{"compound": "InMe3 adsorbed on GaN(0001), with OH on three in four of the top Ga atoms and H2O on the rest", "system": "coverage 0.95 per nm², intact", "method": "rev-vdW-DF2//r²SCAN+rVV10", "remark": "not checked against measurements; the slab has an unscreened polarization field; the surface is metastable, as it has a lower form; a bond of the surface opens", "binding energy to the surface (negative if bound) [eV]": -0.72}
{"compound": "SiCl2 adsorbed at the bare (101) facet of anatase-phase TiO2", "system": "coverage 0.86 per nm², intact", "method": "rev-vdW-DF2//r²SCAN+rVV10", "remark": "not checked against measurements; the gap nearly closes, so it's sensitive to the cell and method", "binding energy to the surface (negative if bound) [eV]": -2.97}
{"compound": "AlCl3 adsorbed on β-Si3N4(0001) with 6.0 Cl and 6.0 NH per nm²", "system": "coverage 0.67 per nm², intact", "method": "ωB97M-V//r²SCAN+rVV10", "remark": "not checked against measurements; counts from the monomer, though the vapour can be largely dimers", "binding energy to the surface (negative if bound) [eV]": -0.52}
{"compound": "adsorbed CH3NCH2 on the silicon-terminated (210) surface of HfSi (indexed with b < c < a)", "method": "r²SCAN+rVV10//rev-vdW-DF2", "remark": "the same calculation in rev-vdW-DF2 missed its lab check", "ΔE_ads (negative for stable adsorption) [eV]": -1.79, "reaction energy to form it from the gases CH4, NH3 and H2 [eV]": 1.70}